Li$_{5}$Cl$_{4}$Br (space group I4/mmm), at 16 GPa | GGA-PBEsol | length of lattice vector a: 3.329 Å | cell length c: 23.48 Å | crystal density: 3.273 g/cm^3 | mean nearest-neighbor separation: 2.309 Å | shortest center-to-vertex distance in the Li coordination polyhedron: 2.285 Å | first-shell Li bond distance (max.): 2.439 Å
tantalum niobium oxide TaNbO$_{5}$ (space group P2/m), -2.25% uniaxial strain along [010] | GGA-PBEsol | length of lattice vector a: 5.586 Å | unit-cell edge length b: 3.478 Å | cell length c: 12.03 Å | crystal density: 5.026 g/cm^3 | mean nearest-neighbor separation: 1.856 Å | shortest center-to-vertex distance in the O coordination polyhedron: 1.807 Å
NiAg$_{2}$In intermetallic (space group P3m1) | GGA-PBEsol | length of lattice vector a: 2.966 Å | cell length c: 8.628 Å | crystal density: 9.830 g/cm^3 | mean nearest-neighbor separation: 2.673 Å | shortest center-to-vertex distance in the Ag coordination polyhedron: 2.638 Å | first-shell Ag bond distance (max.): 2.966 Å
10H-SiC (space group P3m1), +2% uniaxial strain along [1-100] | r²SCAN | length of lattice vector a: 3.121 Å | cell length c: 25.14 Å | crystal density: 3.177 g/cm^3 | mean nearest-neighbor separation: 1.890 Å | shortest center-to-vertex distance in the Si coordination polyhedron: 1.889 Å | first-shell Si bond distance (max.): 1.909 Å [lab value: unstrained SiC (10H, P3m1): a = 3.08, c = 25.18 Å; unstrained SiC (alpha, P63mc): density = 3.15 g/cm³ (single crystal, whisker, from specific gravity)]
silver mercury iron fluoride AgHgFeF$_{6}$ (space group P-31c) | PBE+U | length of lattice vector a: 5.650 Å | cell length c: 9.690 Å
tin platinum sulfide SnPtS$_{4}$, two-dimensional crystal | GGA-PBE | length of lattice vector a: 3.638 Å | unit-cell edge length b: 6.286 Å | mean nearest-neighbor separation: 2.437 Å | thickness between the outermost atoms: 2.810 Å | shortest center-to-vertex distance in the S coordination polyhedron: 2.406 Å | first-shell S bond distance (max.): 2.588 Å
magnesium tantalum niobium oxide MgTaNbO$_{6}$ (space group P-42$_{1}$m) | GGA-PBEsol | length of lattice vector a: 4.727 Å | cell length c: 9.165 Å | crystal density: 6.392 g/cm^3 | mean nearest-neighbor separation: 1.987 Å | shortest center-to-vertex distance in the Mg coordination polyhedron: 2.076 Å | first-shell Mg bond distance (max.): 2.107 Å
B2 rhodium aluminide, at 10 GPa | r²SCAN | length of lattice vector a: 2.936 Å | crystal density: 8.521 g/cm^3 | mean nearest-neighbor separation: 2.543 Å | shortest center-to-vertex distance in the Rh coordination polyhedron: 2.543 Å | first-shell Rh bond distance (max.): 2.543 Å | change in cell volume: -4.123 % [lab value: RhAl (CsCl type, Pm-3m) at ambient pressure: a = 2.986 Å; RhAl (Pm-3m) at ambient pressure: density = 8.1 g/cm³ (X-ray)]
WSSe (space group P-3m1), +1.5% uniaxial strain along [11-20] | PBE+D3(BJ) | length of lattice vector a: 3.221 Å | cell length c: 12.44 Å | crystal density: 8.681 g/cm^3 | mean nearest-neighbor separation: 2.449 Å | shortest center-to-vertex distance in the S coordination polyhedron: 2.409 Å | first-shell S bond distance (max.): 2.421 Å
indium gallium arsenide InGa$_{4}$As$_{5}$ (space group Imm2), +2% biaxial strain in the (001) plane | GGA-PBE | length of lattice vector a: 4.208 Å | unit-cell edge length b: 21.06 Å | cell length c: 5.730 Å | crystal density: 5.025 g/cm^3 | mean nearest-neighbor separation: 2.524 Å | shortest center-to-vertex distance in the In coordination polyhedron: 2.643 Å
ZrHf$_{2}$Se$_{4}$Te$_{2}$ (space group P3m1) | r2SCAN+D3(BJ) | length of lattice vector a: 3.815 Å | cell length c: 19.20 Å | crystal density: 6.991 g/cm^3 | mean nearest-neighbor separation: 2.742 Å
manganese gallium aluminum boride Mn$_{4}$GaAlB$_{4}$ (space group C2/m), +0.5% biaxial strain in the (010) plane | GGA-PBE | length of lattice vector a: 5.821 Å | unit-cell edge length b: 5.670 Å | cell length c: 5.813 Å | crystal density: 6.431 g/cm^3 | mean nearest-neighbor separation: 2.016 Å | shortest center-to-vertex distance in the Ga coordination polyhedron: 2.347 Å
Sn$_{2}$Si$_{3}$Ge$_{5}$ (space group R3m) | GGA-PBE | length of lattice vector a: 4.132 Å | cell length c: 50.83 Å | crystal density: 4.539 g/cm^3 | mean nearest-neighbor separation: 2.475 Å | shortest center-to-vertex distance in the Ge coordination polyhedron: 2.436 Å | first-shell Ge bond distance (max.): 2.598 Å
Cl2 N2 Nb1 W1 (space group Cm), +1.2% biaxial strain in the (100) plane | PBE+D3(BJ) | length of lattice vector a: 11.17 Å | unit-cell edge length b: 3.113 Å | cell length c: 5.398 Å | crystal density: 6.727 g/cm^3 | mean nearest-neighbor separation: 2.190 Å | shortest center-to-vertex distance in the W coordination polyhedron: 1.978 Å
Ge$_{4}$SSe$_{3}$ (space group Pm) | rev-vdW-DF2 | length of lattice vector a: 4.369 Å | unit-cell edge length b: 3.843 Å | cell length c: 10.93 Å | crystal density: 5.063 g/cm^3 | mean nearest-neighbor separation: 2.541 Å | angle between the a and c axes of the conventional cell: 90.33 deg
GeSi3 (space group Pm), -4.5% biaxial strain in the (001) plane | GGA-PBE | length of lattice vector a: 6.475 Å | unit-cell edge length b: 3.747 Å | cell length c: 9.796 Å | crystal density: 3.288 g/cm^3 | mean nearest-neighbor separation: 2.319 Å | shortest center-to-vertex distance in the Ge coordination polyhedron: 2.347 Å
hafnium vanadium sulfide Hf$_{3}$VS$_{8}$ (space group P2/m) | PBE+D3(BJ) | length of lattice vector a: 6.110 Å | unit-cell edge length b: 3.521 Å | cell length c: 11.37 Å | crystal density: 5.723 g/cm^3 | mean nearest-neighbor separation: 2.481 Å | angle between the a and c axes of the conventional cell: 90.08 deg
Al$_{2}$Ga$_{4}$P$_{5}$As (space group Pmm2), at 2 GPa | GGA-PBEsol | length of lattice vector a: 3.850 Å | unit-cell edge length b: 3.850 Å | cell length c: 16.32 Å | crystal density: 3.863 g/cm^3 | mean nearest-neighbor separation: 2.351 Å | shortest center-to-vertex distance in the Ga coordination polyhedron: 2.344 Å
Li3Ni3AgO8 (space group R-3m) | GGA-PBEsol | length of lattice vector a: 5.841 Å | cell length c: 14.18 Å | crystal density: 5.147 g/cm^3 | mean nearest-neighbor separation: 1.953 Å | shortest center-to-vertex distance in the Ag coordination polyhedron: 2.099 Å | first-shell Ag bond distance (max.): 2.099 Å
InGaN2 (space group P3m1), -0.5% uniaxial strain along [11-20] | GGA-PBEsol | length of lattice vector a: 3.354 Å | cell length c: 5.506 Å | crystal density: 6.602 g/cm^3 | mean nearest-neighbor separation: 1.991 Å | shortest center-to-vertex distance in the In coordination polyhedron: 2.101 Å | first-shell In bond distance (max.): 2.170 Å
Ga7AlP3As5 (space group Cm), -0.8% biaxial strain in the (001) plane | GGA-PBEsol | length of lattice vector a: 12.98 Å | unit-cell edge length b: 3.915 Å | cell length c: 13.73 Å | crystal density: 4.745 g/cm^3 | mean nearest-neighbor separation: 2.384 Å | shortest center-to-vertex distance in the As coordination polyhedron: 2.418 Å
TiSnS$_{2}$Se$_{2}$ (space group P3m1), -0.5% biaxial strain in the (0001) plane | rVV10 | length of lattice vector a: 3.669 Å | cell length c: 11.95 Å | crystal density: 4.634 g/cm^3 | mean nearest-neighbor separation: 2.582 Å | shortest center-to-vertex distance in the Ti coordination polyhedron: 2.467 Å | first-shell Ti bond distance (max.): 2.636 Å
gallium aluminum indium antimonide Ga$_{3}$Al$_{2}$InSb$_{6}$ (space group Cm), -0.8% uniaxial strain along [100] | GGA-PBEsol | length of lattice vector a: 6.167 Å | unit-cell edge length b: 16.86 Å | cell length c: 6.175 Å | crystal density: 6.552 g/cm^3 | mean nearest-neighbor separation: 2.820 Å | shortest center-to-vertex distance in the In coordination polyhedron: 2.945 Å
cadmium diarsenide (CdAs$_{2}$) (space group I4$_{1}$22), +1% biaxial strain in the (001) plane | r²SCAN | length of lattice vector a: 8.134 Å | cell length c: 4.677 Å | crystal density: 5.629 g/cm^3 | mean nearest-neighbor separation: 2.541 Å | shortest center-to-vertex distance in the As coordination polyhedron: 2.445 Å | first-shell As bond distance (max.): 2.734 Å [lab value: unstrained CdAs2 (I4122): density = 5.8 g/cm³ (directly measured); unstrained CdAs2 (tetragonal, I4122): a = 7.954, c = 4.678 Å (300 K)]
TaWC2 (space group R-3m) | GGA-PBEsol | length of lattice vector a: 3.110 Å | cell length c: 15.19 Å | crystal density: 15.22 g/cm^3 | mean nearest-neighbor separation: 2.192 Å
pyrochlore scandium pyrogermanate, +0.8% biaxial strain in the (111) plane | GGA-PBEsol | length of lattice vector a: 9.653 Å | crystal density: 5.128 g/cm^3 | mean nearest-neighbor separation: 1.939 Å | shortest center-to-vertex distance in the Ge coordination polyhedron: 1.876 Å | first-shell Ge bond distance (max.): 1.896 Å | strain perpendicular to the (111) plane: -0.618 %
Ga5AlP3As3 (space group Pmm2) | GGA-PBEsol | length of lattice vector a: 3.928 Å | unit-cell edge length b: 3.928 Å | cell length c: 16.63 Å | crystal density: 4.486 g/cm^3 | mean nearest-neighbor separation: 2.398 Å | shortest center-to-vertex distance in the Ga coordination polyhedron: 2.372 Å
TaAl intermetallic (space group Cmmm) | GGA-PBE | length of lattice vector a: 3.774 Å | unit-cell edge length b: 4.218 Å | cell length c: 4.230 Å | crystal density: 10.26 g/cm^3 | mean nearest-neighbor separation: 2.830 Å
magnesium zinc selenide MgZn$_{3}$Se$_{4}$ (space group P3m1) | GGA-PBE | length of lattice vector a: 4.091 Å | cell length c: 13.43 Å | crystal density: 4.576 g/cm^3 | mean nearest-neighbor separation: 2.492 Å | shortest center-to-vertex distance in the Se coordination polyhedron: 2.478 Å | first-shell Se bond distance (max.): 2.603 Å
alpha-bismuth ferrite, +2.4% biaxial strain in the (0001) plane | GGA-PBEsol | length of lattice vector a: 5.678 Å | cell length c: 13.38 Å | crystal density: 8.346 g/cm^3 | mean nearest-neighbor separation: 2.023 Å | shortest center-to-vertex distance in the Fe coordination polyhedron: 1.955 Å | first-shell Fe bond distance (max.): 2.141 Å [lab value: unstrained BiFeO3 (rhombohedral R3c perovskite): a = 5.58, c = 13.9 Å (298 K, hexagonal axes); unstrained BiFeO3 (perovskite, R3c): density = 8.331 g/cm³ (from unit-cell volume)]
Ti$_{3}$MoCo$_{2}$ intermetallic (space group Fmm2), +2% uniaxial strain along [100] | GGA-PBE | length of lattice vector a: 5.051 Å | unit-cell edge length b: 8.542 Å | cell length c: 8.066 Å | crystal density: 6.822 g/cm^3 | mean nearest-neighbor separation: 2.517 Å | shortest center-to-vertex distance in the Mo coordination polyhedron: 2.575 Å
GeSSe (space group P3m1), -2.4% biaxial strain in the (0001) plane | PBE+D3(BJ) | length of lattice vector a: 3.421 Å | cell length c: 5.963 Å | crystal density: 5.046 g/cm^3 | mean nearest-neighbor separation: 2.455 Å | shortest center-to-vertex distance in the Se coordination polyhedron: 2.522 Å | first-shell Se bond distance (max.): 2.522 Å [lab value: unstrained GeSSe (α): density = 4 g/cm³]